Q: What does PBEsol give for a (10-10)-oriented surface of RuCoNi2 intermetallic (R-3m, no. 166) (6.6 Å film)?
A: The work function is 4.84 eV.

Q: What does r2SCAN give for neutral antisite silver on the copper sublattice (Ag_Cu) in silver copper bismuth fluoride (AgCu2BiF8) (I422, no. 97) (24-atom cell, from the pure elements)?
A: The ΔEf is 1.60 eV.

Task: estimate the r2SCAN result for a gallium dopant on a zinc site (Ga_Zn) in iron zinc oxide (FeZnO3) (R-3, no. 148) (1 in 8) (remark: doubtful: the cells may differ in a second way, such as a distortion that only some of them made, so their differences needn't come from the stated change).
Answer: near-Fermi-level density of states (DOS, window half-width ≈ 0.4 eV) 0.230 states/eV per atom

Q: What does DD-RSH-CAM give for Rb substituting for K in KBaCoH6 (F-43m) (1 in 8)?
A: The calculated widest gap in the density of states around EF is 6.459 eV and the calculated E_LUMO − E_HOMO is 6.459 eV.

Q: What does HSE06 give for a (10-10)-oriented surface of ruthenium iridium oxide (Ru2IrO6) (P-3m1, no. 164) (11.9 Å film) (remark: doubtful: it includes the strain energy of another functional's geometry)?
A: The surface energy σ is 1.34 J/m².

Q: What does HSE06 give for a neutral missing tellurium atom (V_Te) in ordered MgSe0.5Te0.5 (R3m, no. 160) (52-atom cell, from the pure elements)?
A: The ΔEf is 3.44 eV.

Task: estimate the HSE03 result for a (110)-oriented surface of MnCo5 intermetallic (P4/mmm, no. 123) (6.9 Å film) (remark: doubtful: it includes the strain energy of another functional's geometry).
Answer: surface energy σ 1.01 J/m²

Task: estimate the HSE06 result for a corundum-type O3V2(11-20) slab (9.5 Å film) (remark: doubtful: it includes the strain energy of another functional's geometry).
Answer: surface energy σ 1.60 J/m²

Task: estimate the r2SCAN result for a (110)-oriented surface of MoIr3Al2 intermetallic (P4/mmm, no. 123) (4.1 Å film) (remark: doubtful).
Answer: near-Fermi-level density of states (DOS, window half-width ≈ 0.2 eV) 0.899 states/eV per atom

Q: What does vdW-DF give for a neutral missing rhodium atom (V_Rh) in zirconium rhodium platinum silicide (Zr2RhPt3Si4) (P-4m2, no. 115) (40-atom cell, from the pure elements) (remark: doubtful: it includes the strain energy of another functional's geometry)?
A: The ΔEf is 1.49 eV.

Q: What does PET-OMat-S (machine-learned potential) give for a neutral missing antimony atom (V_Sb) (site 3 of 3) in Al5As3GaSb3 (Pm, no. 6) (24-atom cell, from the pure elements)?
A: The ΔEf is 3.07 eV.

Task: estimate the r2SCAN+SOC result for hafnium titanium nitride (HfTi5N5) (C2/m, no. 12).
Answer: near-Fermi-level density of states (DOS, window half-width ≈ 0.4 eV) 0.458 states/eV per atom

Q: What does PBEsol give for CoPt2Ni3 intermetallic (Cm, no. 8)?
A: The near-Fermi-level density of states (DOS, window half-width ≈ 0.2 eV) is 1.272 states/eV per atom, the spin polarisation in the vicinity of the Fermi level is -67.82 %, the polycrystalline shear modulus in the Voigt-Reuss-Hill approximation is 111.8 GPa, the E_Hill is 291.0 GPa, the highest spin moment of any atom is 1.903 Bohr magnetons and the Poisson's ratio (Hill) is 0.301.

Q: What does AM05 give for W substituting for Ta (15-fold site) in Ta4Cr3 (Cmmm) (1 in 16) (remark: doubtful: it includes the strain energy of another functional's geometry)?
A: The substitutional energy is 0.42 eV.

Task: estimate the PBEsol result for nickel zinc germanide (Ni12ZnGe3) (Im-3m, no. 229).
Answer: ρ_calc 9.360 g/cm^3, average distance from each atom to its closest neighbor 2.488 Å, lattice parameter along the a axis 7.050 Å, mean Ge–neighbor distance (12 nearest neighbors) 2.491 Å and mean Zn–neighbor distance (12 nearest neighbors) 2.498 Å

Task: estimate the HSE06 result for the (100) surface of Mn2Fe5Al (I4/mmm) (5.8 Å film).
Answer: calculated band-gap energy 0.00 eV

Q: What does HSE06 give for a (001)-oriented surface of Au2CuSn4 intermetallic (C2/m, no. 12) (11.7 Å film)?
A: The near-Fermi-level density of states (DOS, window half-width ≈ 0.2 eV) is 0.331 states/eV per atom.

Q: What does PBEsol give for calcium magnesium carbide (CaMgC3) (Pmn21, no. 31) (remark: doubtful: the cell and its end members may not have kept one structure)?
A: The mixing enthalpy with respect to Pnnm Mg2C3 and Pnnm Ca2C3 is 18.46 meV/atom.

Q: What does PBEsol give for a slab model of the (010) surface of Mg5Rh6Bi intermetallic (about 13 Å thick ({110} on the underlying cubic axes), with Zn for the outermost Mg)?
A: The average distance from each atom to its closest neighbor is 2.627 Å, the geometric thickness (center to center of the outermost atoms) is 11.10 Å and the substituent–host NN distance in the slab is 2.580 Å.

Q: What does r2SCAN give for a neutral missing magnesium atom (V_Mg) in Ca4MgSn3 intermetallic (C2/c, no. 15) (32-atom cell, from the pure elements) (remark: doubtful: it includes the strain energy of another functional's geometry)?
A: The ΔEf is 1.92 eV.

Q: What does PBEsol give for a lutetium dopant on a cerium site (Lu_Ce) in CeNi2Al3 intermetallic (P6/mmm, no. 191) (1 in 6)?
A: The near-Fermi-level density of states (DOS, window half-width ≈ 0.4 eV) is 1.309 states/eV per atom.

Q: What does GFN1-xTB (tight binding) give for ZrTi3Se8 (P-3m1) (remark: doubtful: it relaxed to a cell whose proportions differ from the given one's by over 8%)?
A: The near-Fermi-level density of states (DOS, window half-width ≈ 0.4 eV) is 1.595 states/eV per atom and the Γ-point frequency of the computational cell's topmost phonon branch is 249.9 cm⁻¹.

Q: What does r2SCAN+SOC give for a neutral missing magnesium atom (V_Mg) (site 2 of 3) in Ba2Mg4In3Ga intermetallic (P-4m2, no. 115) (30-atom cell) (remark: doubtful: the average over energy may be far from the value at the Fermi level itself, and can even change the other way)?
A: The near-Fermi-level density of states (DOS, window half-width ≈ 0.4 eV) is 0.523 states/eV per atom.

Task: estimate the LDA result for Ge substituting for Ga in YCu3Ga2 (P63/mmc) (1 in 12).
Answer: near-Fermi-level density of states (DOS, window half-width ≈ 0.4 eV) 0.424 states/eV per atom

Task: estimate the PBEsol result for AsBi5Pd6Sb2 (P1, no. 1) (middle pair).
Answer: near-Fermi-level density of states (DOS, window half-width ≈ 0.4 eV) 0.463 states/eV per atom

Q: What does PET-OMat-S (machine-learned potential) give for a neutral Y-on-Al antisite in YCu3Al2 (P6/mmm) (54-atom cell, from the pure elements)?
A: The ΔEf is 1.77 eV.

Task: estimate the vdW-DF-cx result for a neutral Ga vacancy (6-fold site) in Sr3Ni3Ga4 (R3m) (30-atom cell, from the pure elements) (remark: doubtful: it includes the strain energy of another functional's geometry).
Answer: ΔEf 1.97 eV

Q: What does HSE06 give for Fe2Ni3Cu intermetallic (P4/mmm, no. 123)?
A: The near-Fermi-level density of states (DOS, window half-width ≈ 0.2 eV) is 0.434 states/eV per atom, the spin polarisation in the vicinity of the Fermi level is -57.32 % and the highest spin moment of any atom is 3.228 Bohr magnetons.

Task: estimate the r2SCAN+rVV10 result for Se36S17I (C2).
Answer: highest spin moment of any atom 0.186 Bohr magnetons

Task: estimate the r2SCAN+D3(BJ)-ATM result for a tin dopant on an antimony site (Sn_Sb) (site 4 of 4) in gallium aluminum antimonide (Ga5Al2Sb7) (I-4m2, no. 119) (7.14% Sn) (remark: doubtful).
Answer: net spin magnetisation per cell 0.407 Bohr magnetons and highest spin moment of any atom 0.065 Bohr magnetons

Q: What does r2SCAN+SOC give for a neutral missing calcium atom (V_Ca) in CsCl-type CaPd (Pm-3m, no. 221) (32-atom cell, Ca-rich) (remark: doubtful: it includes the strain energy of another functional's geometry)?
A: The ΔEf is 2.81 eV.

Q: What does PBEsol give for a neutral native magnesium interstitial (Mg_i) in Mg2Ag5Cu intermetallic (Pbam, no. 55) (32-atom cell)?
A: The near-Fermi-level density of states (DOS, window half-width ≈ 0.4 eV) is 0.273 states/eV per atom.